Within PBEsol, a substitutional Mg impurity at the Fe site in Fe2TeSO8F2 (C2) (site fraction 1/4) is found to have a substitution energy of -2.88 eV.
Within SevenNet-l3i5 (machine-learned potential), a substitutional P impurity at the S site in strontium copper sulfide SrCu2S2 (I4/mmm) (site fraction 1/10) is found to have a substitution energy of 0.62 eV.